First-principles data

crystal	case	theory	maximum power factor divided by relaxation time at 300 K [×10¹⁰ W/(m K² s)]	maximum power factor divided by relaxation time at 600 K [×10¹⁰ W/(m K² s)]	maximum power factor divided by relaxation time at 900 K [×10¹⁰ W/(m K² s)]
alpha-iodic acid	p-type conduction	r2SCAN + spin-orbit coupling	11	19	21